crystal & system & functional & DOS near E$_{F}$ (about ±0.2 eV) [states/eV per atom] & maximum site-projected spin moment [μ_B] \\
\hline
Heusler TaCo$_{2}$Al & (110) slab, 8.3 Å film & GGA-PBEsol & 0.855 & 0.000 \\